With GGA-PBEsol, we obtain for La3FeSb in P4mm (remark: without LO-TO splitting) an ω_max(Γ) of 133 cm^-1.
With PBEsol+DMFT, we obtain for NaAgLiRhH6 in P3m1 a largest persistent d-electron local moment in the paramagnet of 0.000 μB and an instantaneous d-shell moment (maximum over sites) of 1.054 μB.
Calculations on LiNb3O8 in Cm with r2SCAN meta-GGA (remark: doubtful) yield a directionally averaged hole effective mass (harmonic mean) of 4.189 m0.
Calculations on Rb2KTeH in P4/mmm with SG4 yield a Θ_D (elastic) of 183.2 K.
Calculations on AlSb in P63/mmc (+2% biaxial strain in the (0001) plane) with HSE06 hybrid DFT (remark: doubtful) yield a strain energy E_s of 5.207 meV atom⁻¹.
With vdW-DF-cx, we obtain for SrCu2Zn in R-3m an average volume per atom of 19.9 Å3/atom.
With BEEF-vdW, we obtain for MgLaCo2P2 in P-3m1 an average volume per atom of 15.9 Å3/atom.
With GGA-PBEsol, we obtain for RuAgZn2 in P4/mmm (cell parameters taken from RuCuZn2) a c-axis resistivity–mean free path product of 16.91 10⁻¹⁶ Ω m².
With r2SCAN meta-GGA, we obtain for AgCuCdSiSe4 in I-4 a lowest Γ-point phonon frequency excluding acoustic modes (imaginary reported as negative) of 34.97 cm^-1.
With GGA-PBEsol, we obtain for Ba2ScVO6 in Fm-3m a Hill-averaged Poisson ratio of 0.245, an isotropic aggregate V_P of 7.023 km/s, a shear sound speed (polycrystalline) of 4.080 km/s and a Θ_D (elastic) of 576.1 K.
With rSCAN, we obtain for Al4SnSiS2 in I-4 a calculated direct gap E_g,dir of 1.550 eV.
With optB88-vdW, we obtain for ScLuTe3 in Cmc2_1 (remark: doubtful: it includes the strain energy of another functional's geometry) a ΔE_f of -1.31 eV per atom.
Calculations on ordered Si1.5Ge1.5N4 in R-3m with PET-MAD-S 1.6 (machine-learned potential) yield a lowest Γ-point phonon frequency excluding acoustic modes (imaginary reported as negative) of 158.6 cm^-1, a directionally averaged lattice thermal conductivity κ_L at 300 K of 46.47 W m⁻¹ K⁻¹, a κ_L perpendicular to c at 300 K of 43.30 W m⁻¹ K⁻¹, a κ_ph ∥ c at 300 K of 52.81 W m⁻¹ K⁻¹ and an isotropic average of the lattice thermal conductivity tensor at 300 K in the absence of isotopic disorder of 50.08 W m⁻¹ K⁻¹.
Calculations on MgLa2Zn in P4/mmm with GGA-PBEsol yield a bulk modulus B of 43 GPa.
With PET-MAD-S 1.6 (machine-learned potential), we obtain for W2TiSiC4 in P3m1 (+1% biaxial strain in the (0001) plane) (remark: without LO-TO splitting) an ω_max(Γ) of 765 cm^-1.
With PET-OMat-S (machine-learned potential), we obtain for TiVInC in P6_3mc a bulk modulus B of 130 GPa.